First-principles data

With DFT (PBEsol), we obtain for CsScCdCl6 (P312) (remark: doubtful) a m_e* of 1.53 m_0.

With DFT (PBEsol), we obtain for NiSc2SiO6 (R-3) (remark: doubtful) a m_e* of 4.10 m_0.

With DFT (r2SCAN), we obtain for RbNa2AgSO (Pmn21) a m_e* of 0.63 m_0.

Calculations on NaInRuH6 (P312) with mTASK yield a m_e* of 0.73 m_0.

Calculations on K2RbSc3S6 (Cm) with WC (remark: doubtful) yield a m_e* of 0.80 m_0.

With r2SCAN+D3(BJ), we obtain for Y2H2TeSe3 (Pm) a m_e* of 0.76 m_0.

Calculations on Rb2Ra2S3 (C2/m) with DFT (r2SCAN) yield a m_e* of 0.43 m_0.

With hybrid DFT (HSE06), we obtain for SrAg2SiS4 (I222) a m_e* of 0.26 m_0.